gas-phase reaction SiH3(StBu) → SiH2 + tBuSH by transition-state theory on CCSD(T)//PBE0-D3(BJ) (remark: not checked against measurements; the saddle lies below the separated products) => log10 of the first-order rate coefficient at the high-pressure limit, in s⁻¹, at 200 °C -15.0, log10 of the first-order rate coefficient at the high-pressure limit, in s⁻¹, at 300 °C -10.0, log10 of the first-order rate coefficient at the high-pressure limit, in s⁻¹, at 400 °C -6.5
gas-phase reaction SiHMe3 → SiMe2 + CH4 by transition-state theory on r²SCAN-D4//PBE0-D3(BJ) (remark: not checked against measurements) => log10 of the first-order rate coefficient at the high-pressure limit, in s⁻¹, at 200 °C -19.4, log10 of the first-order rate coefficient at the high-pressure limit, in s⁻¹, at 300 °C -13.6, log10 of the first-order rate coefficient at the high-pressure limit, in s⁻¹, at 400 °C -9.5
gas-phase reaction Ge(NEt2)4 → Ge(NHEt)(NEt2)3 + C2H4 by transition-state theory on ωB97M-V//PBE0-D3(BJ) (remark: not checked against measurements) => log10 of the first-order rate coefficient at the high-pressure limit, in s⁻¹, at 200 °C -16.9, log10 of the first-order rate coefficient at the high-pressure limit, in s⁻¹, at 300 °C -11.6, log10 of the first-order rate coefficient at the high-pressure limit, in s⁻¹, at 400 °C -7.9
gas-phase reaction Se(NEtMe)2 → SeH(NEtMe) + MeN=CHMe by transition-state theory on ωB97M(2)//PBE0-D3(BJ) (remark: not checked against measurements) => log10 of the first-order rate coefficient at the high-pressure limit, in s⁻¹, at 200 °C -8.2, log10 of the first-order rate coefficient at the high-pressure limit, in s⁻¹, at 300 °C -4.4, log10 of the first-order rate coefficient at the high-pressure limit, in s⁻¹, at 400 °C -1.7
gas-phase reaction SbH2Br → SbH + HBr by transition-state theory on r²SCAN-D4//PBE0-D3(BJ) (remark: not checked against measurements; the products need a change of spin) => log10 of the first-order rate coefficient at the high-pressure limit, in s⁻¹, at 200 °C -7.4, log10 of the first-order rate coefficient at the high-pressure limit, in s⁻¹, at 300 °C -3.7, log10 of the first-order rate coefficient at the high-pressure limit, in s⁻¹, at 400 °C -1.1
gas-phase reaction SnCl3(NHiPr) → SnCl3(NH2) + propene by transition-state theory on ωB97M(2)//PBE0-D3(BJ) (remark: not checked against measurements) => log10 of the first-order rate coefficient at the high-pressure limit, in s⁻¹, at 200 °C -19.1, log10 of the first-order rate coefficient at the high-pressure limit, in s⁻¹, at 300 °C -13.4, log10 of the first-order rate coefficient at the high-pressure limit, in s⁻¹, at 400 °C -9.4
gas-phase reaction BH2(NEtMe) → BH2(NHMe) + C2H4 by transition-state theory on ωB97M-V//PBE0-D3(BJ) (remark: not checked against measurements) => log10 of the first-order rate coefficient at the high-pressure limit, in s⁻¹, at 200 °C -26.6, log10 of the first-order rate coefficient at the high-pressure limit, in s⁻¹, at 300 °C -19.4, log10 of the first-order rate coefficient at the high-pressure limit, in s⁻¹, at 400 °C -14.4
gas-phase reaction RhHI2 → RhI + HI by transition-state theory on CCSD(T)//PBE0-D3(BJ) (remark: not checked against measurements; the saddle lies below the separated products; a ground state's spin is unsure; spin-orbit coupling is treated only roughly; the products need a change of spin) => log10 of the first-order rate coefficient at the high-pressure limit, in s⁻¹, at 200 °C -3.0, log10 of the first-order rate coefficient at the high-pressure limit, in s⁻¹, at 300 °C 0.2, log10 of the first-order rate coefficient at the high-pressure limit, in s⁻¹, at 400 °C 2.3
the gas-phase reaction BiH2(OiPr) → BiH + iPrOH by transition-state theory on PBE0-D3(BJ) (remark: not checked against measurements; the products need a change of spin) => log10 of the first-order rate coefficient at the high-pressure limit, in s⁻¹, at 200 °C -2.7, log10 of the first-order rate coefficient at the high-pressure limit, in s⁻¹, at 300 °C 0.1, log10 of the first-order rate coefficient at the high-pressure limit, in s⁻¹, at 400 °C 2.1
the gas-phase reaction GaH2(iPr) → GaH3 + propene by transition-state theory on ωB97M-V//PBE0-D3(BJ) (remark: not checked against measurements) => log10 of the first-order rate coefficient at the high-pressure limit, in s⁻¹, at 200 °C -2.4, log10 of the first-order rate coefficient at the high-pressure limit, in s⁻¹, at 300 °C 0.3, log10 of the first-order rate coefficient at the high-pressure limit, in s⁻¹, at 400 °C 2.2
the gas-phase reaction GeH3(NMe2) → GeH2 + HNMe2 by transition-state theory on ωB97M-V//PBE0-D3(BJ) (remark: not checked against measurements) => log10 of the first-order rate coefficient at the high-pressure limit, in s⁻¹, at 200 °C -11.0, log10 of the first-order rate coefficient at the high-pressure limit, in s⁻¹, at 300 °C -6.7, log10 of the first-order rate coefficient at the high-pressure limit, in s⁻¹, at 400 °C -3.8
the gas-phase reaction Sn(nPr)4 → SnH(nPr)3 + propene by transition-state theory on ωB97M-V//PBE0-D3(BJ) (remark: not checked against measurements) => log10 of the first-order rate coefficient at the high-pressure limit, in s⁻¹, at 200 °C -19.9, log10 of the first-order rate coefficient at the high-pressure limit, in s⁻¹, at 300 °C -13.9, log10 of the first-order rate coefficient at the high-pressure limit, in s⁻¹, at 400 °C -9.7
gas-phase reaction Ti(NMe2)3(NEt2) → Ti(NHEt)(NMe2)3 + C2H4 by transition-state theory on CCSD(T)//PBE0-D3(BJ) (remark: not checked against measurements) => log10 of the first-order rate coefficient at the high-pressure limit, in s⁻¹, at 200 °C -17.2, log10 of the first-order rate coefficient at the high-pressure limit, in s⁻¹, at 300 °C -11.9, log10 of the first-order rate coefficient at the high-pressure limit, in s⁻¹, at 400 °C -8.2
the gas-phase reaction Al(NHtBu)3 → Al(NH2)(NHtBu)2 + Me2C=CH2 by transition-state theory on ωB97M(2)//PBE0-D3(BJ) (remark: not checked against measurements) => log10 of the first-order rate coefficient at the high-pressure limit, in s⁻¹, at 200 °C -17.5, log10 of the first-order rate coefficient at the high-pressure limit, in s⁻¹, at 300 °C -12.0, log10 of the first-order rate coefficient at the high-pressure limit, in s⁻¹, at 400 °C -8.2
gas-phase reaction Ga(vinyl)Cl2 → GaHCl2 + C2H2 by transition-state theory on CCSD(T)//PBE0-D3(BJ) (remark: not checked against measurements) => log10 of the first-order rate coefficient at the high-pressure limit, in s⁻¹, at 200 °C -15.1, log10 of the first-order rate coefficient at the high-pressure limit, in s⁻¹, at 300 °C -10.1, log10 of the first-order rate coefficient at the high-pressure limit, in s⁻¹, at 400 °C -6.6
gas-phase reaction Y(OtBu)3 → Y(OH)(OtBu)2 + Me2C=CH2 by transition-state theory on r²SCAN-D4//PBE0-D3(BJ) (remark: not checked against measurements) => log10 of the first-order rate coefficient at the high-pressure limit, in s⁻¹, at 200 °C -15.2, log10 of the first-order rate coefficient at the high-pressure limit, in s⁻¹, at 300 °C -10.2, log10 of the first-order rate coefficient at the high-pressure limit, in s⁻¹, at 400 °C -6.7
gas-phase reaction Hf(iPr)(OMe)3 → HfH(OMe)3 + propene by transition-state theory on PBE0-D3(BJ) (remark: not checked against measurements) => log10 of the first-order rate coefficient at the high-pressure limit, in s⁻¹, at 200 °C -3.7, log10 of the first-order rate coefficient at the high-pressure limit, in s⁻¹, at 300 °C -0.8, log10 of the first-order rate coefficient at the high-pressure limit, in s⁻¹, at 400 °C 1.2
the gas-phase reaction Sb(OiPr)3 → SbH(OiPr)2 + Me2CO by transition-state theory on PBE0-D3(BJ) (remark: not checked against measurements) => log10 of the first-order rate coefficient at the high-pressure limit, in s⁻¹, at 200 °C -4.7, log10 of the first-order rate coefficient at the high-pressure limit, in s⁻¹, at 300 °C -1.5, log10 of the first-order rate coefficient at the high-pressure limit, in s⁻¹, at 400 °C 0.7
gas-phase reaction HfCl3(NiPr2) → HfHCl3 + iPrN=CMe2 by transition-state theory on PBE0-D3(BJ) (remark: not checked against measurements; the saddle lies below the separated products) => log10 of the first-order rate coefficient at the high-pressure limit, in s⁻¹, at 200 °C -5.8, log10 of the first-order rate coefficient at the high-pressure limit, in s⁻¹, at 300 °C -2.4, log10 of the first-order rate coefficient at the high-pressure limit, in s⁻¹, at 400 °C 0.0
gas-phase reaction InH2(SiH3) → InH + SiH4 by transition-state theory on ωB97M(2)//PBE0-D3(BJ) (remark: not checked against measurements) => log10 of the first-order rate coefficient at the high-pressure limit, in s⁻¹, at 200 °C -4.7, log10 of the first-order rate coefficient at the high-pressure limit, in s⁻¹, at 300 °C -1.8, log10 of the first-order rate coefficient at the high-pressure limit, in s⁻¹, at 400 °C 0.2
the gas-phase reaction InCl2(NMe2) → InHCl2 + MeN=CH2 by transition-state theory on r²SCAN-D4//PBE0-D3(BJ) (remark: not checked against measurements) => log10 of the first-order rate coefficient at the high-pressure limit, in s⁻¹, at 200 °C -3.4, log10 of the first-order rate coefficient at the high-pressure limit, in s⁻¹, at 300 °C -0.4, log10 of the first-order rate coefficient at the high-pressure limit, in s⁻¹, at 400 °C 1.7
gas-phase reaction AlCl2(NiPr2) → AlHCl2 + iPrN=CMe2 by transition-state theory on CCSD(T)//PBE0-D3(BJ) (remark: not checked against measurements; the saddle lies below the separated products) => log10 of the first-order rate coefficient at the high-pressure limit, in s⁻¹, at 200 °C -1.5, log10 of the first-order rate coefficient at the high-pressure limit, in s⁻¹, at 300 °C 1.1, log10 of the first-order rate coefficient at the high-pressure limit, in s⁻¹, at 400 °C 2.9
the gas-phase reaction SiH3(NsBu2) → SiH(NsBu2) + H2 by transition-state theory on CCSD(T)//PBE0-D3(BJ) (remark: not checked against measurements) => log10 of the first-order rate coefficient at the high-pressure limit, in s⁻¹, at 200 °C -14.9, log10 of the first-order rate coefficient at the high-pressure limit, in s⁻¹, at 300 °C -10.0, log10 of the first-order rate coefficient at the high-pressure limit, in s⁻¹, at 400 °C -6.5
gas-phase reaction SnMe3(iBu) → SnHMe3 + Me2C=CH2 by transition-state theory on PBE0-D3(BJ) (remark: not checked against measurements) => log10 of the first-order rate coefficient at the high-pressure limit, in s⁻¹, at 200 °C -19.1, log10 of the first-order rate coefficient at the high-pressure limit, in s⁻¹, at 300 °C -13.5, log10 of the first-order rate coefficient at the high-pressure limit, in s⁻¹, at 400 °C -9.5